Q: What does r2SCAN+rVV10 give for the band of the symmetric Mo-C stretch of C bonded to two C and two Mo (mixed with the symmetric Mo-C stretch of CH bonded to two C and two Mo; skeletal bend at CH bonded to two C and two Mo; one mode per cell) at the reacting site after the step C5H5* → C5H4* + H* (earlier: Cp is adsorbed alone) on clean (110) surface of molybdenum (1.1 nm² cell) (remark: the product may have lower forms)?
A: The average length of the stretching bonds is 2.296 Å, the Cartesian interatomic force constant along the bond is 4.8 eV/Å² and the contribution of the assigned motion to the band is 34 %.

Q: What does RPBE on r2SCAN geometries give for Na_Ru substitutional defect in amorphous Ru80P20 (mean over sites) (remark: not checked against measurements; a learned potential made the glass; only 1 site gave a value; sites were chosen for an easy hop of the host's atom)?
A: The migration energy for exchange with a neighbouring Ru vacancy is 0.21 eV.

Task: estimate the HSE06 ΔSCF on r2SCAN+rVV10 geometries result for a surface O atom (bonded to 2 Zr, and to Si of the adsorbate; 0.1 Å above the adsorbate-free surface's top heavy atom) beside reacted SiMe3(OMe) (split into C3H9Si (on O) and CH3O (on Zr)) on clean monoclinic ZrO2(-111) slab (coverage 0.75 per nm²) (remark: its lab check passed, but had no case like this; other products may be lower).
Answer: O 1s binding energy (referenced to the vacuum level of the adsorbate-free surface, calibrated to one measured line) 535.94 eV and O 1s relative binding energy (substrate line set to zero) 0.76 eV

Task: estimate the r2SCAN+rVV10 result for the reaction Sb(CH3)3(g) → Sb(CH3)2* + CH3* (dissociative adsorption; Sb(CH3)2 goes to the P atom and CH3 to the Ga atom) at two bonded surface atoms (bare Ga and bare P) on adsorbate-free GaP(110) (1.25 nm² cell) (remark: charges from the smooth valence density).
Answer: QTAIM charge on the reacting P atom at the transition state -0.87 e, QTAIM charge on the reacting Ga atom at the transition state 0.95 e, QTAIM charge on the reacting Sb atom at the transition state 1.13 e and QTAIM charge on the reacting C atom at the transition state -0.41 e

Q: What does transition-state theory on ωB97M-V//r2SCAN+rVV10 give for the reaction O-Ni(acac)* + H2 → O-NiH* + Hacac (co-reactant's ligand exchange; following O-H* + Ni(acac)2 → O-Ni(acac)* + Hacac; the grafted Ni is bonded to one O and one OH of the surface) on silanol-terminated SiO2(101) in the α-cristobalite structure, αOH = 4.9 OH/nm² (single silanols only) (1.63 nm² cell) (remark: r2SCAN+rVV10 missed its lab check on barriers; the products lie above the transition state)?
A: The lg(r/s⁻¹) per free surface site, gas → TS, 1 Torr, 100 °C is -16.6, the lg(r/s⁻¹) per free surface site, gas → TS, 1 Torr, 200 °C is -12.4, the lg(r/s⁻¹) per free surface site, gas → TS, 1 Torr, 300 °C is -9.6 and the lg(r/s⁻¹) per free surface site, gas → TS, 1 Torr, 400 °C is -7.7.

Task: estimate the HSE06 on r2SCAN+rVV10 geometries result for tetragonal (P42/nmc) HfO2 doped with 12.5 at.% Ce (cation basis) (clamped to the polar phase's (111) plane at -2% biaxial strain, in its own lowest orientation, one quasi-random Hf28Ce4O64 cell) (remark: not checked against measurements; the tetragonal cell is distorted, and is tetragonal only on average).
Answer: HOMO energy relative to the polar Pca2_1 film, anion-aligned -0.10 eV and conduction band minimum relative to that of the polar Pca21 film (aligned at the anions) -0.13 eV

Q: What does HSE06 on r2SCAN geometries give for an O atom (bonded to 2 Ga and 1 Zn; 3.98 Å from the defect) at interstitial H (charge -1; as H on metal; nearest metals Zn at 1.7 Å, Zn at 1.8 Å, Zn at 2.9 Å, Zn at 3.0 Å and Ga at 3.1 Å) in amorphous Ga-Zn oxide (Ga:Zn = 1:5) (remark: such values missed their lab check; a learned potential made the glass; usually not the lowest form at this charge)?
A: The ¹⁷O QCC (C_Q) is 5.20 MHz.

Task: estimate the HSE06 on r2SCAN geometries result for a Ga atom (bonded to 5 O and 1 H; to 5 O without the defect; 1.95 Å from the defect) at interstitial H (charge -1; as H on metal; nearest metals Ga at 1.6 Å, Ga at 2.0 Å, Ga at 2.9 Å, Ga at 3.0 Å and In at 3.1 Å) in amorphous In-Ga oxide (In:Ga = 1:2) (remark: such values missed their lab check; a learned potential made the glass; usually not the lowest form at this charge).
Answer: ⁷¹Ga quadrupolar coupling constant C_Q -18.6 MHz

Q: What does HSE06 hybrid DFT give for O-site N complexed with Hf-site Sr in ordered Hf0.5Zr0.5O2 [Pc] (polar orthorhombic phase, Hf and Zr in alternate (001) planes, charge +2, spin 1/2, on the O site with 2 Hf and 1 Zr at a mean 2.11 Å, about C1 symmetry, nucleus: Zr with 7 O at 2.05 to 2.44 Å, 3.3 Å from the atom with the most spin) (remark: the isotropic part is numerically unsure by about 3 MHz; the isotropic part lacks core polarization)?
A: The smallest-magnitude principal value of the ⁹¹Zr hyperfine tensor is -12.1 MHz, the ⁹¹Zr hyperfine interaction tensor eigenvalue of second-largest magnitude is -12.3 MHz and the ⁹¹Zr hyperfine interaction tensor eigenvalue of greatest magnitude is -18.4 MHz.

Task: estimate the RPBE//rev-vdW-DF2 result for HCOOH* dissociation to CHOH* and O* on the Ru(0001) surface at a Cp precoverage of 1.3 nm⁻² (1.59 nm² cell).
Answer: intrinsic activation energy of the surface step, from the adsorbed reactant 0.97 eV

Q: What does r2SCAN molecular dynamics give for the recoil ejection of HfCl4 from the surface of initially bare amorphous HfO2 surface with O replaced by 2 Cl (7.5 per nm²) (kick along the outward normal to the group HfCl4 as a whole with ligands that it shared with its neighbours, which has 2 Hf-Cl and 1 Cl-Hf bonds to the surface and whose Hf lies 1.39 Å below the highest atom, 1.19 nm² cell at 0 K, one trajectory after a recoil of 5.693 eV) (remark: a learned potential made the glass)?
A: The max. HfCl4 restoring force is 2.19 eV/Å, the vertical displacement of HfCl4 at maximum force is 0.57 Å, the polar ejection angle θ of HfCl4 at the moment of escape is 40 degrees, the in-plane COM kinetic energy of the outgoing HfCl4 as it escapes the surface is 0.63 eV, the rovibrational kinetic energy of HfCl4 as it clears the surface is 0.53 eV and the slab kinetic energy as HfCl4 clears the surface is 0.72 eV.

Q: What does r2SCAN meta-GGA give for O on N's site next to interstitial H in wurtzite AlN [P63mc] (net spin 1 μB at charge +1 and 0 μB at charge 0) (remark: one charge is never the lowest (negative U); such barriers missed their lab check, and real ones can be far lower)?
A: The ΔEb for electron capture, q = +1 (classical, from potential energy curves along the configuration coordinate) is 0.98 eV, the ΔEb for e⁻ capture (Marcus), initial charge state +1 is 1.44 eV, the ΔEb for hole capture, q = 0 (classical, from potential energy curves along the configuration coordinate) is 0.00 eV and the Marcus hole-capture barrier, q = 0 is 0.02 eV.